Computed values

PET-OMat-S (machine-learned potential) gives TiTa2Mo (No. 216) a ΔHf of 0.0 eV atom⁻¹. HSE gives PbCdSe2 (No. 26) a ΔHf of -0.6 eV atom⁻¹. GGA-PBEsol predicts that Pb3Mg2Se2Te3 (No. 160) has a ΔHf of -0.6 eV atom⁻¹. DFT-LDA predicts that SrTaSbO6 (No. 149) (remark: doubtful: it includes the strain energy of another functional's geometry) has a ΔHf of -2.7 eV atom⁻¹. vdW-DF-cx gives Au5Zn4Si (No. 123) (remark: doubtful: it includes the strain energy of another functional's geometry) a ΔHf of -0.1 eV atom⁻¹. GGA-PBEsol gives FeCoAl (P3m1) a ΔHf of -0.4 eV atom⁻¹. WC gives TaNb2Ni2Al7 (No. 8) (remark: doubtful: it includes the strain energy of another functional's geometry) a ΔHf of -0.3 eV atom⁻¹. r2SCAN+SOC gives Sr2Pt3CdSb4 (P-4m2) a ΔHf of -0.7 eV atom⁻¹. r²SCAN gives Zn2GeVAs4 (I-42m) (remark: not the ground state) a ΔHf of -0.2 eV atom⁻¹. WC gives Ge2PbS3 (No. 164) a ΔHf of -0.4 eV atom⁻¹. BLYP predicts that InGeP (No. 156) (remark: doubtful: it includes the strain energy of another functional's geometry) has a ΔHf of 0.1 eV atom⁻¹. GGA-PBEsol predicts that ReWS3Se (No. 156) (remark: doubtful: it includes the strain energy of another functional's geometry) has a ΔHf of -0.6 eV atom⁻¹. GGA-PBEsol gives Li2CaY3S6 (C2/m) a ΔHf of -2.0 eV atom⁻¹. r²SCAN gives ZrPd8 (No. 139) a ΔHf of -0.4 eV atom⁻¹. GGA-PBEsol predicts that Ba4IrO6 (No. 167) has a ΔHf of -2.3 eV atom⁻¹. rev-vdW-DF2 gives Zr3S2Se2Te2 (P-3m1) (P-3m1 order with 17% unlike pairs) a ΔHf of -1.3 eV atom⁻¹. DFT-LDA gives HfPdNiAl (No. 164) a ΔHf of -0.8 eV atom⁻¹. r²SCAN gives In2Tl2Al3Bi7 (R3m) a ΔHf of 0.0 eV atom⁻¹. DFT-LDA predicts that Ca2SOCl2 (C2) has a ΔHf of -2.4 eV atom⁻¹. SCAN predicts that ordered Hf0.25Ti0.75Ge (No. 47) (remark: doubtful: it includes the strain energy of another functional's geometry) has a ΔHf of -0.5 eV atom⁻¹. r²SCAN gives Rh8AgAu (No. 10) a ΔHf of 0.1 eV atom⁻¹. OFR2 gives CoIrNiSi6 (No. 156) a ΔHf of -0.4 eV atom⁻¹. TM gives MoCr8 (No. 139) (remark: doubtful: it includes the strain energy of another functional's geometry) a ΔHf of 0.1 eV atom⁻¹. LAK gives ScAl2Ga2N5 (No. 119) (remark: doubtful: it includes the strain energy of another functional's geometry) a ΔHf of -1.2 eV atom⁻¹. AM05 gives CuFe5Se8 (F-43m) (remark: doubtful: it includes the strain energy of another functional's geometry) a ΔHf of -0.2 eV atom⁻¹. GGA-PBEsol predicts that ZnCuSn2O6 (No. 146) has a ΔHf of -1.4 eV atom⁻¹. r²SCAN predicts that GeHfS2Te2 (No. 164) (remark: doubtful: it includes the strain energy of another functional's geometry) has a ΔHf of -0.5 eV atom⁻¹. GGA-PBEsol predicts that Mg3Cd2ZnSe6 (P-4m2) has a ΔHf of -0.9 eV atom⁻¹. GGA-PBEsol gives In2O6BrCl (No. 160) a ΔHf of -0.2 eV atom⁻¹. PET-OMat-S (machine-learned potential) predicts that CaAu4In2Sn (No. 166) has a ΔHf of -0.4 eV atom⁻¹. GGA-PBEsol predicts that TaV2Ni6Zn3 (Cmmm) has a ΔHf of -0.3 eV atom⁻¹. GGA-PBEsol predicts that BaPdBi2 (Cmcm) has a ΔHf of -0.7 eV atom⁻¹.